Calculated properties

Calculations on BaVO2(PO4) in P21/c (at T = 300 K) with r2SCAN yield a κ_lat (a axis) of 1.3 W/(m·K), a b-axis lattice thermal conductivity of 1.8 W/(m·K) and a lattice part of the thermal conductivity along c of 2.0 W/(m·K).